Simulation summary

La5P4S (space group C2/m); SG4; electronic density of states near the Fermi level (within about 0.4 eV) 0.240 states/eV per atom
Y2ZrPd9 (space group P4/mmm), neutral Y interstitial, 24-atom cell; r2SCAN+SOC; electronic density of states near the Fermi level (within about 0.4 eV) 0.197 states/eV per atom
ZrAuZn₂ (space group F-43m), nickel-for-zinc substitution (next to 4 Au and 4 Zn), 1 in 16; AM05; electronic density of states near the Fermi level (within about 0.4 eV) 0.299 states/eV per atom
ScRuNiZn (space group F-43m); r2SCAN meta-GGA; electronic density of states near the Fermi level (within about 0.4 eV) 0.638 states/eV per atom
Hf₂TiNbN₄ (space group I-4m2); r2SCAN+SOC; electronic density of states near the Fermi level (within about 0.4 eV) 0.418 states/eV per atom
Sr2Pd4Ga3Al (space group P-4m2); DFT (PBEsol); electronic density of states near the Fermi level (within about 0.4 eV) 0.540 states/eV per atom
HfZr₂O (space group Pnna), neutral vacant oxygen site, 32-atom cell; r2SCAN+D3(BJ); electronic density of states near the Fermi level (within about 0.4 eV) 0.545 states/eV per atom
Mg₇CuO₈ (space group P4/mmm), neutral vacant magnesium site (site 3 of 4), 32-atom cell; LAK (remark: doubtful: a missing or small moment may come from starting with too little spin, or none); electronic density of states near the Fermi level (within about 0.4 eV) 0.185 states/eV per atom
Sc₄Te₄Se (space group C2/m), bromine-for-tellurium substitution (5-fold site), 1 in 12; SOGGA; electronic density of states near the Fermi level (within about 0.4 eV) 0.487 states/eV per atom
Pt₇NiSi₈ (space group Pm), gallium-for-platinum substitution (site 7 of 7), 1 in 14; DFT (PBEsol); electronic density of states near the Fermi level (within about 0.4 eV) 0.315 states/eV per atom
CrMn2Co (space group Fm-3m), Ni substituting for Co, 1 in 8; BEEF-vdW (remark: doubtful); electronic density of states near the Fermi level (within about 0.4 eV) 0.681 states/eV per atom; spin polarisation of the electronic states near the Fermi level 20.43 %; total magnetic moment per cell 39.67 μB; max. atomic spin moment ms 2.959 μB
Ru₂Co₃NiAl₆ (space group Pmmm), neutral vacant aluminum site (next to 6 Al, 4 Co and 4 Ru), 24-atom cell; HSE06 hybrid DFT; electronic density of states near the Fermi level (within about 0.4 eV) 0.331 states/eV per atom
YRhAu₂ (space group I4/mmm), neutral yttrium-on-gold antisite defect, 36-atom cell; r2SCAN meta-GGA; electronic density of states near the Fermi level (within about 0.4 eV) 0.330 states/eV per atom
L12 PtNi3 (space group Pm-3m), Ir substituting for Pt, 1 in 8; r2SCAN meta-GGA (remark: doubtful: the cells may be in different spin or electronic states, so their differences needn't come from the stated change); electronic density of states near the Fermi level (within about 0.4 eV) 1.093 states/eV per atom; spin polarisation of the electronic states near the Fermi level -66.59 %; total magnetic moment per cell 23.62 μB; max. atomic spin moment ms 0.898 μB
CaPd₃V₄O₁₂ (space group Im-3); SCAN+rVV10; electronic density of states near the Fermi level (within about 0.4 eV) 0.421 states/eV per atom; spin polarisation of the electronic states near the Fermi level 79.65 %; max. atomic spin moment ms 1.083 μB
Hf₂CS (space group R3m), nitrogen-for-sulfur substitution, 25% N; r2SCAN meta-GGA; electronic density of states near the Fermi level (within about 0.4 eV) 0.206 states/eV per atom
TiMo₅IrAg (space group Pmm2), magnesium-for-silver substitution, 1 in 4; DFT (PBEsol); electronic density of states near the Fermi level (within about 0.4 eV) 0.982 states/eV per atom
Nb₂Te₃ (space group C2/m); DFT-LDA; electronic density of states near the Fermi level (within about 0.4 eV) 0.589 states/eV per atom
Ir₂ZnGa (space group Fm-3m), neutral iridium-on-zinc antisite defect, 32-atom cell; r2SCAN meta-GGA; electronic density of states near the Fermi level (within about 0.4 eV) 0.312 states/eV per atom
La2Rh4GaSn3 (space group C222), Bi substituting for Sn (4-fold site), 1 in 9; DFT (PBEsol); electronic density of states near the Fermi level (within about 0.4 eV) 0.671 states/eV per atom
CeN (space group Fm-3m), P substituting for N, 25% P; AM05; electronic density of states near the Fermi level (within about 0.4 eV) 2.346 states/eV per atom; max. atomic spin moment ms 0.000 μB
CaNi₄Sb₂ (space group P4₂/mnm), neutral vacant nickel site, 28-atom cell; DFT (PBEsol); electronic density of states near the Fermi level (within about 0.4 eV) 0.873 states/eV per atom
NbW₄MoC₆ (space group P-6m2), neutral molybdenum-on-tungsten antisite defect (site 1 of 2), 48-atom cell; DFT (PBEsol); electronic density of states near the Fermi level (within about 0.4 eV) 0.280 states/eV per atom
ordered Sn₁.₅Si₅.₅C (space group P3m1); HSE06 hybrid DFT; electronic density of states near the Fermi level (within about 0.4 eV) 0.064 states/eV per atom